Simulation summary

compound & symmetry & theory & remark & largest site-resolved magnetic moment [Bohr magnetons] & magnetisation μ$_{0M}$ [T] & Fermi-level spin polarization magnitude [%] & ferromagnetic stabilization energy relative to the lowest competing magnetic order [meV per magnetic atom] \\
\hline
NbPt$_{2}$Zn & I4/mmm, no. 139 & r2SCAN meta-GGA & the magnetic order is undecided & 0.37 & 0.14 & 5 & 3 \\